DFT results

## RuNiGeSi (space group P2<sub>1</sub>/m), under biaxial strain of +3% in the (010) plane
PET-OMat-S (machine-learned potential) results
ΔE vs. the undeformed cell: 20.27 meV atom⁻¹
mean in-plane stress (negative in compression): 8.075 GPa

## NaTaSO<sub>2</sub> (space group P4/mmm), under biaxial strain of -2% in the (110) plane
DFT (LDA) results
ΔE vs. the undeformed cell: 11.05 meV atom⁻¹
mean in-plane stress (negative in compression): -5.900 GPa

## FeCoPtNi (space group Pmmm), under biaxial strain of +1% in the (001) plane
EAM (force field) results
ΔE vs. the undeformed cell: 0.815 meV atom⁻¹
mean in-plane stress (negative in compression): 1.060 GPa

## MnFe<sub>2</sub>Ni<sub>3</sub> (space group Pmmm), under biaxial strain of -2.4% in the (100) plane
PET-OMat-S (machine-learned potential) results
ΔE vs. the undeformed cell: 13.40 meV atom⁻¹
mean in-plane stress (negative in compression): -8.220 GPa

## SnSi<sub>2</sub>Ge<sub>3</sub> (space group P3m1), -0.5% [1-100] uniaxial strain
GFN1-xTB (tight binding) results
ΔE vs. the undeformed cell: 0.188 meV atom⁻¹
applied uniaxial stress (σ > 0 for tension): -0.367 GPa

## ZrTiSi<sub>4</sub> (space group C2/m), (100) biaxial strain, ε<sub>∥</sub> = +1.6%, ε<sub>⊥</sub> = 0
PET-MAD-S 1.6 (machine-learned potential) results
ΔE vs. the undeformed cell: 7.978 meV atom⁻¹
mean in-plane stress (negative in compression): 4.938 GPa

## Cd<sub>5</sub>ZnS<sub>6</sub> (space group P3m1), under biaxial strain of -0.5% in the (0001) plane
CHGNet 0.3.0 (machine-learned potential) results
ΔE vs. the undeformed cell: 0.261 meV atom⁻¹
mean in-plane stress (negative in compression): -0.306 GPa

## B2 AlPd (space group Pm-3m), +1.6% uniaxial strain along [110], other dimensions held
PET-OMAD-S (machine-learned potential) results
ΔE vs. the undeformed cell: 2.598 meV atom⁻¹
applied uniaxial stress (σ > 0 for tension): 3.663 GPa

## W<sub>2</sub>TeO<sub>9</sub> (space group Cmmm), -1.2% [100] uniaxial strain
PET-OMat-S (machine-learned potential) results
ΔE vs. the undeformed cell: 2.419 meV atom⁻¹
applied uniaxial stress (σ > 0 for tension): -4.227 GPa

## LiScTe<sub>4</sub> (space group P2<sub>1</sub>/c), +2.25% [010]/[001] shear strain
MACE-MPA-0+D3(BJ) (machine-learned potential) results
ΔE vs. the undeformed cell: 0.656 meV atom⁻¹
shear stress: 0.341 GPa

## V2AlC MAX phase (space group P63/mmc), +1.2% uniaxial strain along [11-20]
SevenNet-l3i5 (machine-learned potential) results
ΔE vs. the undeformed cell: 0.875 meV atom⁻¹
applied uniaxial stress (σ > 0 for tension): 1.934 GPa

## GeSiO<sub>4</sub> (space group Cmmm), uniaxial strain ∥ [010]: +3%, transverse dimensions constant
DFT-PBEsol results
ΔE vs. the undeformed cell: 11.07 meV atom⁻¹
applied uniaxial stress (σ > 0 for tension): 13.62 GPa

## Fe<sub>2</sub>O<sub>3</sub> (space group R-3c), under biaxial strain of +2% in the (0001) plane
rigid-ion Morse (force field) results
ΔE vs. the undeformed cell: 9.296 meV atom⁻¹
mean in-plane stress (negative in compression): 7.689 GPa

## BiVTe<sub>4</sub> (space group P2/m), (001) biaxial strain, ε<sub>∥</sub> = -3.6%, ε<sub>⊥</sub> = 0
DFT-PBEsol results
remark: doubtful
ΔE vs. the undeformed cell: 23.03 meV atom⁻¹

## B11 TiAg (space group P4/nmm), under biaxial strain of -0.75% in the (001) plane
EAM (force field) results
ΔE vs. the undeformed cell: 0.502 meV atom⁻¹
mean in-plane stress (negative in compression): -0.596 GPa

## cubic BN, uniaxial strain ∥ [110]: +2.4%, transverse dimensions constant
DFT-r2SCAN results
ΔE vs. the undeformed cell: 9.664 meV atom⁻¹
applied uniaxial stress (σ > 0 for tension): 21.32 GPa

## GaAlSb<sub>2</sub> (space group P-4m2), +1% [110] uniaxial strain
PET-OMat-S (machine-learned potential) results
ΔE vs. the undeformed cell: 0.589 meV atom⁻¹
applied uniaxial stress (σ > 0 for tension): 0.597 GPa

## LiAsCr<sub>4</sub>O<sub>8</sub> (space group I-4m2), under biaxial strain of -0.5% in the (001) plane
PET-OMat-S (machine-learned potential) results
remark: doubtful
ΔE vs. the undeformed cell: 0.370 meV atom⁻¹
mean in-plane stress (negative in compression): -1.052 GPa

## HfTiS2Se2, sheet, +0.8% biaxial strain in its plane
DFT-PBEsol results
ΔE vs. the undeformed cell: 1.290 meV atom⁻¹
avg. in-plane σ<sub>2D</sub> (tension > 0): 0.617 N/m

## GaAlPSb (space group P3m1), +3.38% shear strain between [1-100] and [0001]
WC results
ΔE vs. the undeformed cell: 2.389 meV atom⁻¹
shear stress: 0.920 GPa

## wurtzite AlP, uniaxial strain ∥ [1-100]: +2%, transverse dimensions constant
GFN1-xTB (tight binding) results
ΔE vs. the undeformed cell: 3.182 meV atom⁻¹
applied uniaxial stress (σ > 0 for tension): 2.311 GPa

## Mn<sub>2</sub>SeTe (space group P-6m2), under biaxial strain of -0.8% in the (0001) plane
PET-OMat-S (machine-learned potential) results
ΔE vs. the undeformed cell: 0.622 meV atom⁻¹
mean in-plane stress (negative in compression): -0.558 GPa

## InAl5N6 (space group P3m1), -0.8% biaxial strain in the (0001) plane
PET-OMAD-S (machine-learned potential) results
ΔE vs. the undeformed cell: 1.800 meV atom⁻¹
mean in-plane stress (negative in compression): -3.233 GPa

## Al2NP (space group R3m), +0.75% biaxial strain in the (0001) plane
PBE+D3(BJ) results
ΔE vs. the undeformed cell: 1.138 meV atom⁻¹
mean in-plane stress (negative in compression): 1.678 GPa

## In<sub>5</sub>AlN<sub>6</sub> (space group P3m1), under biaxial strain of -0.75% in the (0001) plane
PBEsol+D3 results
ΔE vs. the undeformed cell: 1.300 meV atom⁻¹
mean in-plane stress (negative in compression): -1.856 GPa

## WMo<sub>3</sub>S<sub>4</sub>Se<sub>4</sub> (space group P3m1), under biaxial strain of +2% in the (0001) plane
r2SCAN+D3(BJ) results
ΔE vs. the undeformed cell: 11.73 meV atom⁻¹
mean in-plane stress (negative in compression): 4.894 GPa

## HfTi3O8 (space group Pmmm), -0.8% uniaxial strain along [010]
PET-OMAD-S+D3(BJ) (machine-learned potential) results
ΔE vs. the undeformed cell: 0.896 meV atom⁻¹
applied uniaxial stress (σ > 0 for tension): -3.324 GPa

## FeSi-type RuSi (space group P2<sub>1</sub>3), +1.5% [111] uniaxial strain
DFT-PBEsol results
ΔE vs. the undeformed cell: 2.946 meV atom⁻¹
applied uniaxial stress (σ > 0 for tension): 5.103 GPa

## Li<sub>2</sub>TaNbO<sub>6</sub> (space group C2), +1.2% [010] uniaxial strain
SevenNet-l3i5+D3(BJ) (machine-learned potential) results
ΔE vs. the undeformed cell: 0.826 meV atom⁻¹
applied uniaxial stress (σ > 0 for tension): 1.858 GPa

## PbS<sub>2</sub> (space group I4/mcm), under biaxial strain of +0.5% in the (100) plane
DFT-r2SCAN results
ΔE vs. the undeformed cell: 0.208 meV atom⁻¹
mean in-plane stress (negative in compression): 0.312 GPa

## Sn2Ge3SSe4 (space group Cm), +1% biaxial strain in the (001) plane
DFT-PBEsol results
ΔE vs. the undeformed cell: 1.462 meV atom⁻¹
mean in-plane stress (negative in compression): 1.020 GPa

## Zn4Sn2SiGeN8 (space group P1), -3% biaxial strain in the (001) plane
SevenNet-0 (machine-learned potential) results
ΔE vs. the undeformed cell: 18.74 meV atom⁻¹
mean in-plane stress (negative in compression): -7.922 GPa